First-principles data

Task: estimate the r2SCAN+D3(BJ) result for trigonal TeAsI [P3m1].
Answer: reciprocal of the direction-averaged inverse hole effective mass 0.510 m_0, modulus of rigidity (Hill average) 15.77 GPa, modulus of elasticity (Hill average) 39.15 GPa, elastic modulus C<sub>11</sub> 71.32 GPa and elastic modulus C<sub>12</sub> 18.39 GPa

Q: What does DFT (r2SCAN) give for monoclinic La<sub>4</sub>OsRhFe<sub>2</sub>Si<sub>8</sub> [Cm] (biaxial ε<sub>∥</sub> = +1%, (001) plane)?
A: The electronic DOS in a window of about ±0.4 eV centered on the Fermi energy is 0.463 states/eV per atom, the strain energy per atom is 2.779 meV atom⁻¹ and the ⟨σ<sub>∥</sub>⟩ (tension positive) is 2.434 GPa.